Computed values

monoclinic HfO2 [P21/c], S on O's site next to a vacancy of O, charge -1, spin 1/2, on the O site with 3 Hf at a mean 2.08 Å and the O site with 3 Hf at a mean 2.08 Å, about C1 symmetry, nucleus: Hf with 6 O at 2.03 to 2.30 Å and 1 S at 3.32 Å, 3.87 Å from the atom with the most spin | PBEsol on HSE06 geometries (remark: hardly checked against measurements for such a metal; this charge is never the stable one; the orbital term is left out, and may be large; the isotropic part lacks core polarization) | A_iso(¹⁷⁷Hf): -12.3 MHz | axial part (A∥ − A_iso)/2 of the ¹⁷⁷Hf hyperfine tensor: -0.58 MHz